Computed values

Compound  Symmetry  Functional  Result
K2Cr2TiSe6  C2/m  r2SCAN+rVV10 shifted to the HSE06 gap  refractive index at long wavelengths 2.91; electronic permittivity 8.45; refractive index at 589 nm 2.83; birefringence at long wavelengths 0.640; birefringence at 589 nm 0.109; onset of direct absorption at 1 per μm 1.41 eV
BaCaZnIn  F-43m, #216  DFT (r2SCAN)  absorption of a small sphere in water (400 to 700 nm) 29 μm²/μm³; absorption of a small sphere in water (700 to 1350 nm) 7.2 μm²/μm³